Computed values

Cu$_2$ReCo$_3$Si$_3$ (space group Amm2, orthorhombic) | r2SCAN (remark: doubtful: the cell and its end members may not have kept one structure) | excess enthalpy over a mechanical mixture of P$\bar{6}$2m ReCoSi and P$\bar{6}$2m CuCoSi: 29.23 meV/atom